DFT results

Q: What does r2SCAN give for C on O's site next to interstitial H in bixbyite In2O3 [Ia-3] (charge -1, C1 symmetry, local vibrational mode: the 2nd highest of 4, a bend or wag of H across its bond to C)?
A: The vibrational frequency in the harmonic approximation is 922 cm-1.

Task: estimate the r²SCAN+rVV10 result for an isolated slab with 8 metal-atom layers built from bulk P42/nmc ZrO2 in the (001) orientation (indexing cell: 3.6 × 3.6 × 5.2 Å, adsorbates: none) (remark: not checked against measurements).
Answer: separation of cation layers 1 and 2 (layer 1 outermost, mean of the two faces) 2.645 Å, separation of cation layers 2 and 3 (layer 1 outermost, mean of the two faces) 2.622 Å, separation of cation layers 3 and 4 (layer 1 outermost, mean of the two faces) 2.610 Å and separation of cation layers 4 and 5 (layer 1 outermost, mean of the two faces) 2.607 Å

Task: estimate the optB88-vdW//rev-vdW-DF2 result for the reaction 2 Ni(tmeda)Cl2(g) + 4/3 SiH2I2(g) → Ni2Si(s) + 2 tmeda(g) + 1/3 SiCl4(g) + 4/3 I2(g) + 8/3 HCl(g) (tmeda: tetramethylethylenediamine) (remark: this method missed its lab check, putting depositions too far uphill).
Answer: ΔE_rxn (electronic) 0.76 eV, Gibbs free energy change at 200 °C for gaseous reactants and products each at 1 bar -1.64 eV, Gibbs free energy change at 300 °C for gaseous reactants and products each at 1 bar -2.09 eV and Gibbs free energy change at 400 °C for gaseous reactants and products each at 1 bar -2.53 eV

Q: What does r²SCAN on r²SCAN+rVV10 geometries give for a surface O atom (bonded to 2 Al, and to Si of the adsorbate; 0.2 Å above the adsorbate-free surface's top heavy atom) beside reacted SiCl4 (split into Cl3Si (on Al and O) and Cl (on Al)) on bare α-Al2O3(0001) (coverage 0.73 per nm²) (remark: other products may be lower)?
A: The net Bader charge of the oxygen atom in the ground state is -1.66 e and the q_Bader(O) with the core hole (hole charge included) is -0.96 e.

Task: estimate the rev-vdW-DF2 result for an adlayer of dmbd on Ru/Si-terminated CsCl-type RuSi(110) (1.7 nm² cell, dmbd: 2,3-dimethylbutadiene).
Answer: work function of the adsorbate-covered surface at 0.6 per nm² 4.53 eV, adsorbate Bader charge, averaged over the adlayer, at 0.6 adsorbates/nm² -0.19 e, work function of the adsorbate-covered surface at 1.2 per nm² 4.12 eV, adsorbate Bader charge, averaged over the adlayer, at 1.2 adsorbates/nm² -0.24 e, work function of the adsorbate-covered surface at 1.8 per nm² 3.70 eV and adsorbate Bader charge, averaged over the adlayer, at 1.8 adsorbates/nm² -0.28 e

Q: What does r2SCAN give for Si3N4 [P63/m] (β-Si3N4-type structure, in shear on (10-10) along [-12-10], other stresses relaxed)?
A: The volumetric strain at a shear strain of 1.4% is 0.0 %, the volumetric strain at a shear strain of 3.5% is 0.0 %, the volumetric strain at a shear strain of 7% is -0.2 %, the volumetric strain at a shear strain of 10.5% is -0.5 %, the volumetric strain at a shear strain of 14% is -0.8 % and the volumetric strain at a shear strain of 17.5% is -1.3 %.

Q: What does PBEsol on rescaled r²SCAN geometries give for a free-standing (100) slab, 0.45 nm thick, of RuAl [Pm-3m] (3-atomic-layer slab, Al termination on both surfaces, 300 K, current ∥ [011]) (remark: not checked against measurements)?
A: The width-normalised Sharvin conductance GSh/W is 3.39 G₀/nm, the Sharvin conductance per unit area is 0.589 ×10¹⁵ S/m², the Sharvin conductance per unit area relative to the bulk value is 0.430, the σ/σ_bulk (same constant τ) is 0.348 and the percentage of ballistic conductance carried by majority-spin electrons is 67 %.

Q: What does ωB97M-V/SMD//B3LYP-D4 give for aqueous Si–N bond cleavage by HF and H3O⁺ at a SiF-NH corner site of the Si4(NH)6 cage model of silicon nitride (other corners H-terminated) (3 extra explicit H2O, [preassociated etchant] = 1 M, associative mechanism) (remark: this method missed its lab check; ωB97M-V's Si-N barriers are far below those from measured etch rates)?
A: The gas-phase electronic term ΔE‡_gas of the Gibbs energy of activation at 25 °C is 7.0 kJ/mol, the continuum solvation correction ΔΔG_solv to the free-energy barrier at 25 °C is 2.0 kJ/mol, the ΔZPE term of the free-energy barrier ΔG‡ at 25 °C is 0.5 kJ/mol, the thermal enthalpy term ΔH‡_therm of the Gibbs energy of activation at 25 °C is -3.1 kJ/mol and the entropic barrier −TΔS‡ at 25 °C is 5.4 kJ/mol.

Task: estimate the PBEsol on HSE06 geometries result for a vacant silicon site (Va(Si)) in α-quartz SiO2 [P3_221] (charge -1, spin 1/2, about C1 symmetry, nucleus: Si with 4 O at 1.61 to 1.64 Å, 1.64 Å from the atom with the most spin) (remark: this charge is never the stable one; the isotropic part lacks core polarization).
Answer: ²⁹Si isotropic hf coupling (Axx + Ayy + Azz)/3 34.7 MHz and anisotropic ²⁹Si hyperfine constant b (A∥ = a + 2b) -1.02 MHz

Q: What does r2SCAN give for a free-standing (110) slab, 0.61 nm thick, of NiAl [Pm-3m] (thickness: 3 atomic layers, adsorbate: H (ordered, top side only), coverage: 8.6 atoms/nm²) (remark: not checked against measurements)?
A: The surface binding energy per adsorbed H atom with respect to ½ H2 (negative if favourable, not ZPE-corrected) is -0.36 eV.

Q: What does optB86b-vdW give for 5-ML WS2 with AbA/CaC/AcA/CaC/AbA interlayer registry (stacking written from the bottom layer up, anion sites capitalized) (remark: not checked against measurements)?
A: The difference in mean electrostatic potential at the atomic sites (layer 2 minus layer 1, counted from the bottom) is 63.6 mV, the difference in mean electrostatic potential at the atomic sites (layer 3 minus layer 2, counted from the bottom) is -0.1 mV, the difference in mean electrostatic potential at the atomic sites (layer 4 minus layer 3, counted from the bottom) is 0.1 mV and the difference in mean electrostatic potential at the atomic sites (layer 5 minus layer 4, counted from the bottom) is -63.6 mV.

Q: What does r²SCAN+rVV10 give for the removal of one surface atom as CuBr(g) on clean Cu(110) surface after uptake of 5.6 Br atoms/nm² (0.72 nm^2 surface supercell) (remark: not checked against measurements; an upper bound)?
A: The energy of removal at the most favourable site found, using surface ligands where any are needed is 4.45 eV.